Computed values

When Sn on Ga's site next to a vacancy of N in wurtzite GaN (P63mc) (charge +1, spin 1/2, about C1 symmetry, nucleus: Ga with 3 N at 1.92 to 1.96 Å, with the most spin) is calculated with DD-PBE0 on HSE06 geometries (remark: the isotropic part lacks core polarization), the Fermi contact term for ⁶⁹Ga is 699 MHz and the Ga-69 dipolar hyperfine constant A_dip (A∥ = A_iso + 2A_dip) is 38.4 MHz.